Computed values

[r²SCAN+rVV10 with HSE06 band edges] monoclinic MoO2(10-1) deposited on ferroelectric orthorhombic HfO2(210) (remark: this method failed a lab check: a barrier's change between two metals on one substrate): barrier height Φ_Bn = 2.46 eV, barrier height Φ_Bp = 3.58 eV
[r²SCAN+rVV10 with HSE06 band edges] 1L-WSSe (S side down)/Ir(100) (remark: this method failed a lab check: a barrier's change between two contacts, against spectra): barrier height Φ_Bn = 0.803 eV, barrier height Φ_Bp = 1.13 eV
[r2SCAN] TiY gate on ZrO2 (remark: a learned potential made the glass): work function Φ of the detached electrode = 3.14 eV, work per unit area to separate the interface without relaxation = 4.76 J m-2
[r²SCAN+rVV10] Pt(110) on a BaSiN2(010) substrate: shortest distance across the interface = 3.25 Å, potential step due to the interface dipole = 3.57 eV
[r²SCAN+rVV10] TiW(100) [bcc (100)] on a Ni3Sn4(001) substrate: W_sep = 3.20 J m-2, shortest distance across the interface = 2.38 Å, work function difference (TiW minus Ni3Sn4) = -0.272 eV
[r²SCAN+rVV10] Zn(0001) on TiO2(100) (rutile structure): interfacial spacing d = 2.51 Å
[r²SCAN+rVV10] Ni2In3(0001) on a Si(111) substrate: shortest distance across the interface = 2.34 Å, potential step due to the interface dipole = -0.725 eV
[HSE06+SOC] interface of In0.0625Al0.3125Ga0.625N with GaN on GaN(0001): conduction band offset ΔE_c (positive if lower in In0.0625Al0.3125Ga0.625N) = -0.165 eV, calculated energy gap of In0.0625Al0.3125Ga0.625N = 3.47 eV, calculated energy gap of GaN = 3.22 eV
[r²SCAN+rVV10] P63mc CdSe(10-10) on P42/nmc ZrO2(101), fit 3: W_sep = 0.473 J m-2, shortest distance across the interface = 2.25 Å, potential step due to the interface dipole = 0.502 eV
[r²SCAN+rVV10] V(110) on a rhombohedral InSe(0001) substrate: shortest distance across the interface = 2.40 Å, potential step due to the interface dipole = -0.0475 eV
[r²SCAN+rVV10] GaAs(110) on a SiO2(100) [P4_12_12] substrate: shortest distance across the interface = 1.83 Å
[r²SCAN+rVV10] Pt(110) on a Cu3VSe4(110) substrate, coincidence cell 2 (remark: this method failed a lab check: work of separation): W_sep = 2.29 J m-2
[r²SCAN+rVV10 with HSE06 band edges] BiSe2(10-1)/PbSe(100) heterojunction: valence band offset ΔE_v (positive if lower in PbSe) = -0.740 eV, conduction band offset ΔE_c (positive if lower in PbSe) = -0.107 eV
[r²SCAN+rVV10] GeSe(001) on a LuNbO4(010) substrate: W_sep = 0.359 J m-2, shortest distance across the interface = 2.86 Å, potential step due to the interface dipole = -0.371 eV
[r²SCAN+rVV10] Na(110) on a TaSi2(10-10) substrate, coincidence cell 3: W_sep = 1.41 J m-2, shortest distance across the interface = 2.82 Å, work function difference (Na minus TaSi2) = -1.48 eV
[r²SCAN+rVV10] Im-3m Fe(110) on F-43m AlAs(110) (remark: this method failed a lab check: work of separation): W_sep = 2.64 J m-2
[r²SCAN+rVV10] tetragonal YSi2(001) on a rhombohedral MoS2(0001) substrate (remark: this method failed a lab check: work of separation): W_sep = 0.350 J m-2
[r²SCAN+rVV10 with HSE06 band edges] Na4OI2(001)/Ag2O(100) heterojunction: valence band offset ΔE_v (positive if lower in Ag2O) = -0.683 eV, conduction band offset ΔE_c (positive if lower in Ag2O) = 2.01 eV
[r²SCAN+rVV10] Fm-3m Pb(100) on Fm-3m NdS(100): W_sep = 0.844 J m-2, shortest distance across the interface = 3.33 Å, work function difference (Pb minus NdS) = 1.40 eV
[r²SCAN+rVV10] Cd(0001) on ZrC(110) (rock salt structure): interfacial spacing d = 2.30 Å
[r2SCAN] Si2C2H3Cl5 [P-1]: net magnetic moment μ = 0.00 μB/atom
[r²SCAN+rVV10 with HSE06 band edges] WSeS on PtSeTe: conduction band offset ΔE_c (positive if lower in PtSeTe) = -0.212 eV
[r²SCAN+rVV10] AlAs(110) on a Sr3V2O8(01-15) substrate, coincidence cell 2: W_sep = 0.946 J m-2, shortest distance across the interface = 1.83 Å, potential step due to the interface dipole = 1.57 eV
[r²SCAN+rVV10 with HSE06 band edges] 2D heterostructure SnS2/antimonene (remark: unreliable, as it has next to no gap): conduction band offset ΔE_c (positive if lower in antimonene) = -1.44 eV